Simulation summary

[r2SCAN meta-GGA] gadolinium diboride (space group P6/mmm), (10-11) surface (remark: on (10−11), next to B and Gd): final-state energy for H2 dissociation onto adjacent sites (r2SCAN) = -1.25 eV
[r2SCAN meta-GGA] Sc5MgIn3 (space group P63/mcm), (10-10) surface (remark: on the ScMgIn side of (10−10), next to In, Mg and Sc): final-state energy for H2 dissociation onto adjacent sites (r2SCAN) = -1.21 eV